We ran PBEsol on Fe6Si (space group R-3m) (at 5 GPa) and found that its DOS near E_F (about ±0.2 eV) is 0.872 states/eV per atom, its spin polarization near the Fermi level is 44.20 %, its maximum site-projected spin moment is 2.235 μB, its magnetocrystalline anisotropy energy E_MCA (positive favors an easy axis) is 0.036 meV per atom, its MAE per unit volume (positive for easy-axis anisotropy) is 0.545 MJ/m³ and its element-resolved orbital moment for the most magnetic element is 0.036 μB.